When a Zn atom occupying a Bi lattice site (Zn<sub>Bi</sub>) in skippenite (Bi<sub>2</sub>Se<sub>2</sub>Te) (1/14 substitution) is calculated with r2SCAN+D3(BJ), the substitution energy is 0.47 eV. When a sheet of monoclinic HfTl<sub>2</sub>Se<sub>3</sub> in P2<sub>1</sub>/m, No. 11 (1L) is calculated with HISS+SOC, the ionization energy is 4.58 eV. When Cu2GdGe2 in I4/mmm, No. 139 is calculated with HSE03, the calculated bandgap is 0.00 eV. When a (100) film of CuLi<sub>5</sub>O<sub>4</sub> (slab thickness of about 10 Å, indexed in the ordered cell, Li atoms nearest the surface replaced with K) is calculated with hybrid DFT (HSE06), the calculated smallest valence-to-conduction band gap at the same k-point is 1.075 eV. When the (010) surface of orthorhombic Ti<sub>3</sub>Ta<sub>2</sub>C<sub>5</sub> in Immm, No. 71 (thickness t = 8.7 Å) is calculated with r2SCAN+rVV10, the work function is 3.91 eV. We ran DFT (LDA) on Ba3Ca in P-6m2 and found that its electronic density of states near the Fermi level (within about 0.2 eV) is 1.609 states/eV per atom and its average electron speed at the Fermi level is 1.797 10⁵ m/s. We ran HSEsol on Sn2SSe3 in Pmn21 and found that its calculated bandgap is 1.28 eV. When monoclinic In<sub>4</sub>Fe<sub>3</sub> in C2/m, No. 12 is calculated with hybrid DFT (HSE06), the electronic density of states near the Fermi level (within about 0.4 eV) is 0.256 states/eV per atom, the spin polarization near the Fermi level is -2.52 % and the maximum local spin moment is 2.983 Bohr magnetons. We ran SevenNet-l3i5 (machine-learned potential) on a neutral In monovacancy (V<sub>In</sub>) (site 1 of 2) in tetragonal In<sub>3</sub>Pt<sub>12</sub>Mn in P4/mmm, No. 123 (vs. pure elements, 32 atoms/cell) and found that its defect formation energy is 2.39 eV. When the neutral Zr self-interstitial (Zr<sub>i</sub>) in hexagonal TiZrCSe in P-6m2, No. 187 (calculated in a cell of 32 atoms) is calculated with OFR2, the electronic density of states near the Fermi level (within about 0.4 eV) is 0.422 states/eV per atom. When the (11-20) surface of NbCuSe2 in P63mc (3.5 Å film) is calculated with DFT (r2SCAN), the surface energy per unit area is 0.88 J m-2. When Se substituting for S (site 3 of 3) in La3CuSiS7 in P63 (1 in 28) is calculated with DFT-PBEsol, the substitution energy is 0.52 eV. We ran MS0 on Bi substituting for Te (site 2 of 4) in AsTe2 in P21 (1 in 24) and found that its calculated gap between the highest occupied and lowest unoccupied levels is 0.000 eV. When tetragonal NiPtFeMo in I-4m2, No. 119 is calculated with DFT-PBEsol, the electronic density of states near the Fermi level (within about 0.2 eV) is 0.969 states/eV per atom, the average electron speed at the Fermi level is 2.832 10⁵ m/s, the spin polarization near the Fermi level is -28.36 %, the G<sub>H</sub> is 111.2 GPa, the Young's modulus (Voigt–Reuss–Hill average) is 291.5 GPa and the C<sub>11</sub> is 319.6 GPa. We ran r2SCAN+D3(BJ) on a sheet of monoclinic MoWTaSe<sub>6</sub> in Cm, No. 8 (2L) and found that its work function is 5.50 eV. We ran DFT (LDA) on the (100) surface of tetragonal BiNi<sub>2</sub>LaAs in P4/nmm, No. 129 (thickness t = 4.4 Å) (remark: doubtful: the cells may differ in a second way, such as a distortion that only some of them made, so their differences needn't come from the stated change) and found that its electronic density of states near the Fermi level (within about 0.2 eV) is 0.726 states/eV per atom.